formula	symmetry	system	theory	remark	cleavage energy [J/m2]
Co₂AsTe₂	P6₃/mmc	sheet, 4 layers thick	rVV10	-	0.61
Mo3Re2S10	Cm	sheet, 2 layers	r2SCAN+D3(BJ)	-	0.48
Hf3S3Se2Te	R3	sheet, 1 layer	rVV10	-	0.36
Sr2ZnO2I2	I4/mmm	sheet, 2 layers	MACE-MPA-0+D3(BJ) (machine-learned potential)	-	0.34
ZnS₂C₂O₆F₆	R-3	sheet, layer number N = 1	HSE06+D3	-	0.09
Ga₂SeS	Imm2	sheet, 2 layers thick	r2SCAN+D3(BJ)	-	0.26
W₄MoS₆Te₄	Cm	sheet, 2 layers thick	PET-MAD-S 1.6+D3(BJ) (machine-learned potential)	-	0.47
PtSnNb₂S₈ (platinum tin niobium sulfide)	Pm	sheet, 2 layers thick	rVV10	-	0.46
Ta2NiS4	P-3m1	sheet, 2 layers	DFT-LDA	doubtful	0.23
HfZrSnS₆ (hafnium zirconium tin sulfide)	R3	sheet, 2 layers thick	SevenNet-l3i5+D3(BJ) (machine-learned potential)	-	0.37
La₂PbI₂ (lanthanum lead iodide)	R-3m	sheet, layer number N = 1	DFT-LDA	-	0.12
MgSc₂Br₆ (magnesium scandium bromide)	C2/m	sheet, 2 layers thick	r2SCAN+D3(BJ)	-	0.24